Simulation summary

| Formula | Space group | Case | Functional | Remark | Result |
|---|---|---|---|---|---|
| reaction Si2H6* → 2 SiH3* on Si-terminated TaSi2(10-12) precovered with 15.7 F per nm² | - | 1.53 nm² cell | harmonic transition-state theory on rev-vdW-DF2 | this method missed its lab check on clean surfaces' barriers; the surface itself rearranges; the layer rearranges into a lower form than its reference; it may split as it lands; the layer has a lower arrangement that the search missed; the barrier may be too high, as the path starts above the reactants' lowest state; counts from the reactant's rearranged layer; the top may be too high, as its layer is in a higher form than the reactant's; the search may have missed a lower arrangement of the layer; may include a further rebuilding of the surface; a lower path, on which other bonds change too, may exist | log10(k1/s⁻¹), forward step, T = 200 °C -6.6; log10(k1/s⁻¹), forward step, T = 300 °C -3.3; log10(k1/s⁻¹), forward step, T = 400 °C -1.1 |
| an extra Ru atom in amorphous SnO2 | - | charge 0, mean over cells' lowest sites | PBEsol on r²SCAN geometries | not checked against measurements; a learned potential made the glass; charge or spin leaves the guest in some cells | incorporation energy with respect to bulk Ru -0.26 eV; insertion energy relative to an isolated Ru atom -8.03 eV |
| hydroxylated m-HfO2(-111) surface (OH coverage: 2.3 nm⁻² terminal, 2.3 nm⁻² bridging) | - | band of the antisymmetric Mo-F stretch of F bonded to Mo (one mode per cell) at the reacting site before the step O-MoF5* + H2O → O-MoF4(OH)* + HF (earlier: MoF6 binds at O-H and loses F as HF), 1.3 nm² cell | r²SCAN+rVV10 | other bonds also changed, which the equation doesn't show | mean length of the bonds involved in the stretch 1.846 Å; Cartesian IFC between the bonded atoms in the bond direction 23.7 eV/Å² |
| As-site vacancy near the interface of Al2O3 atop As-terminated In0.5Ga0.5As(001) | - | 6.8 Å into the In0.5Ga0.5As from interface 1, the upper As-terminated (001) face of In0.5Ga0.5As against Al2O3, at a site bonded to 2 Ga + 2 In | HSE06 | one site in one model; one charge is only metastable; includes a wider rearrangement of the stack; this method missed its lab check; includes rebonding | defect transition level above the valence band of In0.5Ga0.5As for charge -2 → -1, without lattice relaxation after the transition 0.46 eV; ionic relaxation energy in charge state -1 after a vertical transition from charge state -2 0.64 eV; ΔQ = (Σ mi ΔR_i²)^½ between charge states -1 and -2 20.8 amu^½ Å |
| Pca2₁ HfO2 with 6.25% Ba on cation sites, compensated by vacancies on 3.12% of O sites | - | (111) film at 0% biaxial strain, one quasi-random Hf30Ba2O62 cell, single domain, axis 1 the long one and 3 along the polarization as counted from fluorite | PBEsol | not checked against measurements | effective piezoelectric coefficient d33,f of a clamped film along the film normal -4.17 pm/V |
| GaN (10-10) slab with every top Ga bonded to one NH2 and every top N to one H, after swapping 6.1 NH2/nm² for Cl | - | reaction NH2(surface) + 1/2 Cl2(g) → Cl(surface) + 1/2 N2(g) + H2(g), 0.99 nm² cell | HSE06//r²SCAN+rVV10 | not checked against measurements | mean energy of reaction for building up this coverage from zero -0.76 eV |
| rhombohedral LaAlO3 | R-3c | Sn on Al's site, charge -1 | r²SCAN | - | mean QTAIM charge q(O) of 2 atoms 4.5 Å from the centre of the defect -1.53 e |
| homogeneous gas reaction in which RhH(CO)3 oxidatively adds Si2H6 to afford RhH(SiH3)2(CO)3 | - | - | ωB97X-D3(BJ) | - | entropy of activation at 298 K and 1 bar (singlet pathway, from separated reactants) -157.2 J/(mol K); ZPE correction to the singlet barrier height measured from the isolated reactants 6.2 kJ/mol |
| monoclinic ZrO2 | P21/c | Nb on Zr's site, net spin 1 μB at charge 0 and 2 μB at charge -1 | DD-r²SCAN | such values missed their lab check | vertical photoluminescence energy for electron capture at charge 0 0.35 eV; vertical optical ionization energy, electron to the conduction band, initial charge state -1 2.18 eV |
| Al7BN8 | Cm, no. 8 | substitutional Li on the B site (Li_B), an ordered alloy, in the growth that favours it most, with chemical potentials relative to the elements of -0.66 eV for Li and -1.72 eV for B | r²SCAN with HSE06 band edges | not converged with the cell's size; the host itself is unstable; the chemical potentials are unsure; not checked against measurements | E_f(q = +1, EF = E_VBM) 2.22 eV |
| Ni3Si | Pm-3m | Ti migration by the interstitial mechanism | optB86b-vdW on r²SCAN geometries | not checked against measurements | migration barrier in all three dimensions 1.34 eV; solution energy at the highest saddle point, relative to bulk Ti 4.09 eV; relative energy of the true interstitial configuration, referenced to the most stable configuration with the atom on a host site 1.26 eV; activation energy for migration as a true interstitial, with no stop on a host atom's site 1.59 eV |
| wurtzite aluminum nitride | - | pair made of substitutional Hf on the Al site and substitutional Ge on the Al site (Hf_Al–Ge_Al), charge +1, spin 1/2, about C1 symmetry, nucleus: Al with 4 N at 1.88 to 1.89 Å, 3.16 Å from the atom with the most spin | r²SCAN on HSE06 geometries | this charge is never the stable one; the isotropic part lacks core polarization | a_iso(²⁷Al) 29.6 MHz; ²⁷Al anisotropic hyperfine constant b (A∥ = a + 2b) 2.02 MHz |
| In-Ga-O in the amorphous phase (In:Ga at. ratio 3:1) | - | O atom (bonded to 4 In; 3.58 Å from the defect) at an O vacancy holding two H (charge +2; as one H on metal and a hydroxyl; the missing O was bonded to 4 In; nearest metals In at 2.2 Å, In at 2.2 Å, In at 2.2 Å, In at 2.7 Å and In at 3.8 Å) | HSE06 on r²SCAN geometries | such values missed their lab check; a learned potential made the glass | NQCC C_Q for ¹⁷O -1.05 MHz |
| reaction Ru(Me-amd)(CO)2* → Ru(CO)2* + Me-amd* on Al/Ru-terminated RuAl(110) | - | Me-amd: N,N'-dimethylacetamidinate | optB88-vdW//rev-vdW-DF2 | the same calculation in rev-vdW-DF2 missed its lab check; only an estimate, as no saddle converged | barrier height from the adsorbed reactant to the transition state 0.71 eV |
| clean Si(001)-(2×1) apart from the reaction site | - | reaction SiH2Cl* → SiHCl* + H* (decomposition of an adsorbed fragment; the group's H moves to a surface Si atom that is three or more bonds from its site, and its Si atom bonds to a surface Si atom that is two bonds from its site) at the two atoms of one dimer (Ge-SiH2Cl and Ge-Cl), 2.36 nm² cell | transition-state theory on RPBE//r²SCAN+rVV10 | r2SCAN+rVV10 missed its lab check on barriers; a lower path may exist; may be too high, as neighbouring dimers tilt alike at a saddle; other bonds change too; the reference surface relaxed to a lower form | log10 of the rate constant in s⁻¹ at 400 °C 1.3; log10 of the rate constant in s⁻¹ at 600 °C 3.9; log10 of the rate constant in s⁻¹ at 800 °C 5.5; log10 of the rate constant in s⁻¹ at 1000 °C 6.6 |
| alpha-Al2O3 | R-3c | Cl on O's site next to Mg on Al's site, charge +1, spin 1/2, about C1 symmetry, nucleus: Al with 6 O at 1.86 to 1.96 Å, 1.96 Å from the atom with the most spin | r²SCAN on HSE06 geometries | this charge is never the stable one | aluminum-27 nuclear quadrupole coupling eQV_zz/h 3.38 MHz; integrated spin magnetization in the atom's Voronoi volume -0.005 electrons |
| ordered GeSe0.25S0.75 | P-1, no. 2 | substitutional Au on the Ge site (Au_Ge), an ordered alloy, on the 2i site with 2 S + 1 Se neighbours at a mean 2.48 Å, with the pure elements as reservoirs | HSE06 | not checked against measurements | defect formation energy with EF halfway between the VBM and CBM 0.75 eV; most stable charge state with the Fermi level at midgap -1 e; E_f(q = +1, EF = E_VBM) 1.27 eV; E_f(q = 0, EF = E_VBM) 1.35 eV; E_f(q = -1, EF = E_VBM) 1.57 eV; E_f(q = -3, EF = E_VBM) 4.07 eV |
| amorphous In-Ga-Zn oxide (In:Ga:Zn = 1:2:1) | - | Zn atom (bonded to 4 O; 3.89 Å from the defect) at an O vacancy (charge 0; the missing O was bonded to 1 In, 1 Ga and 1 Zn; nearest metals Ga at 1.6 Å, Zn at 1.8 Å, In at 2.5 Å, Zn at 3.2 Å and Ga at 3.3 Å) | LAK on r²SCAN geometries | such values missed their lab check; a learned potential made the glass | ⁶⁷Zn quadrupole coupling C_Q (eQV_zz/h) 24.4 MHz |
| Hf0.5Zr0.5O2(001) thin-film capacitor (polar Pca2_1 phase) with HfN(001) electrodes at zero bias (short circuit) | - | 8 cation planes thick, ordered alloy, rock-salt HfN strained to fit the film, abrupt single-domain model, polarization counted from cubic fluorite | TASK on r²SCAN+rVV10 geometries | not checked against measurements; the film became distorted at an interface | electric field in the film perpendicular to the interfaces (positive in the polarisation direction) -5.9 MV/cm |
| reaction of [TeO(OH)2(H2O)] with H3PO4 in water to give [Te(H2PO4)(OH)3] and H2O | - | ligand, in any protonation state: phosphate | ωB97M-V/C-PCM//B3LYP-D4 with no outer waters | not checked against measurements, and ωB97M-V/SMD's mean absolute error on binding constants is 9.3 log units | log K at 25 °C 2.5 |
| substitutionally Nb-doped MgZnO2 (Pmc21, 12.5% of Mg sites, 2.6×10²¹ cm⁻³) | - | ordered alloy, periodic array of neutral dopants, at the undoped r2SCAN lattice, no spin-orbit coupling | r²SCAN | not checked against measurements | Fermi level relative to the conduction band minimum 1.541 eV |
| MgO | Fm-3m | N on O's site next to a vacancy of O, charge +2, spin 1/2, about C2 symmetry, nucleus: Mg with 5 O at 2.08 to 2.13 Å and 1 N at 2.22 Å, 2.22 Å from the atom with the most spin, mean of 2 alike | HSE06 | the isotropic part lacks core polarization | magnesium-25 hyperfine interaction along the principal axis of weakest coupling 2.18 MHz; intermediate-magnitude principal value of the ²⁵Mg hyperfine tensor 2.73 MHz; principal value of A(²⁵Mg) with the greatest magnitude 2.75 MHz |
| Ga at the Si site near the SiO2-on-GaN polar-face interfaces | - | 1.3 Å into the amorphous SiO2 from interface 2, the N face, (000-1), of GaN against SiO2, at a site bonded to 1 N + 3 O | r²SCAN | one site in one model; involves a charge at which the stack's own anions bond to each other; the same calculation in HSE06 missed its lab check | +1/-1 trap level above the GaN valence band edge 0.52 eV |
| monoclinic gallium oxide | - | pair made of substitutional C on the O site and substitutional C on the O site (C_O–C_O), charge +1, spin 1/2, on the O site with 3 Ga at a mean 1.91 Å and the O site with 3 Ga at a mean 1.91 Å, about Ci symmetry, nucleus: O with 3 Ga at 1.83 to 1.95 Å, 2.72 Å from the atom with the most spin, mean of 2 alike | PBEsol on HSE06 geometries | - | ¹⁷O isotropic hyperfine coupling constant -6.29 MHz; electron–nuclear dipolar coupling constant T for ¹⁷O (A∥ = A_iso + 2T) -3.45 MHz; ¹⁷O nuclear quadrupole coupling e²Qq/h 5.10 MHz; integrated spin magnetization in the atom's Voronoi volume 0.022 electrons |
| Ga-Zn-O in the amorphous phase (Ga:Zn at. ratio 1:2) | - | O atom (bonded to 4 Zn; 2.94 Å from the defect) at an O vacancy (charge 0; the missing O was bonded to 1 Ga and 3 Zn; nearest metals Ga at 1.4 Å, Zn at 2.0 Å, Zn at 2.4 Å, Zn at 2.5 Å and Ga at 3.4 Å) | r²SCAN | such values missed their lab check; a learned potential made the glass; includes a lasting rearrangement of the glass | NQCC C_Q for ¹⁷O 2.57 MHz; EFG asymmetry parameter η 0.56 |
| Ni3Al | Pm-3m | L12 structure, in tension along [100], other stresses relaxed | PBEsol | past the first instability in PBEsol | lateral strain normal to both the tensile axis and [010] at 27.5% elongation -5.6 %; lateral strain normal to both the tensile axis and [010] at 30% elongation -5.7 %; lateral strain normal to both the tensile axis and [010] at 32.5% elongation -5.9 %; lateral strain normal to both the tensile axis and [010] at 35% elongation -6.1 %; lateral strain normal to both the tensile axis and [010] at 37.5% elongation -6.3 %; lateral strain normal to both the tensile axis and [010] at 40% elongation -6.4 % |
| 3C-silicon carbide | F-43m, no. 216 | substitutional W on the Si site (W_Si), 3C polytype, charge 0, spin 1, about Td symmetry, nucleus: Si with 4 C at 1.89 Å, 4.36 Å from the atom with the most spin, mean of 6 alike | HSE06 | - | integrated spin magnetization in the atom's Voronoi volume 0.001 electrons |
| Si(111):Br (1 Br per top Si) | - | etch step (*Si)3SiBr + HF(g) → (*Si)2SiBrF + *SiH (HF breaking the Si-Si back bond), 1.15 nm² cell | RPBE//r²SCAN+rVV10 | not checked against measurements | E_ads = E(surface + reactant) − E(surface) − E(reactant) -0.01 eV; product energy relative to the separated reactants at the best site found 1.19 eV |
| amorphous mixed oxide of indium, gallium and zinc in the atomic proportions 1:3:6 | - | H atom (neighbours Zn at 1.62 Å (which has 3 O), Zn at 1.86 Å (4 O); nearest O at 2.32 and 2.71 Å) at an O vacancy with one H 3.6 Å away (charge -1; as H on metal; the missing O was bonded to 4 Zn; the metals nearest to the vacant site are Zn at 1.6 Å, In at 1.6 Å, Zn at 1.9 Å, Zn at 3.3 Å and Zn at 3.5 Å) | LAK on r²SCAN geometries | such values missed their lab check, which had only other elements; a learned potential made the glass; metals trap two of the electrons, and in HSE06 such forms are almost never as stable as charge +1 | C_Q (e²qQ/h) of ²H 0.064 MHz; EFG asymmetry parameter η 0.36 |
| ordered Hf0.5Zr0.5O2 | P21, no. 4 | substitutional Pb on the Hf site (Pb_Hf), an ordered alloy | r²SCAN | this charge state isn't settled | dNN(Pb–O) at q = +2 2.04 Å; Pb displacement from the ideal lattice site, charge state +2 0.19 Å; dNN(Pb–O) at q = +1 2.11 Å; Pb displacement from the ideal lattice site, charge state +1 0.06 Å |
| reaction Al(CH3)(Cp)* → Al(CH3)* + (Cp)* on Al-terminated NiAl(100) | - | - | r²SCAN+rVV10//rev-vdW-DF2 | the same calculation in rev-vdW-DF2 missed its lab check; an adsorbate's ring lies on the surface, and has nearly left its metal; no saddle, as the path falls straight to the products; the top lies below the separated reactants or products | Ea along the proposed path (from the adsorbed reactant) -0.10 eV |
| β-Ga2O3 (C2/m) with V on 8.33% of the Ga sites (3.2×10²¹ cm⁻³) | - | periodic array of neutral dopants, site beside 6 O, at the undoped r2SCAN lattice | r²SCAN | not checked against measurements | mean linear eigenstrain of the cell 0.181 %; lattice strain along a if the cell were freed 0.094 %; relative change in the b lattice constant if the cell were allowed to relax 0.287 %; strain along a×b on full cell relaxation 0.162 %; (Δa/a)/N_dopant 0.57 Å³; calculated lattice-strain contribution to the doping-induced band gap change -0.042 eV |